Calculated properties

Compound & System & Functional & Remark & IR intensity per cell with the field normal to the surface [km/mol] \\
\hline
otherwise H-passivated Si(001)-(2×1) surface & band of the antisymmetric Ge-H stretch of GeH3 bonded to Ge (4 modes per cell) at the reacting site after the step Ge2H6(g) → GeH3* + GeH3* (at neighbouring atoms of two dimers in one row (bare Ge and bare Ge)), in-plane cell area of 2.4 nm² & r2SCAN+rVV10 & not checked against measurements; this method's intensities are noisy on Si and Ge, and weak ones by twofold or more; the product may have lower forms & 28 \\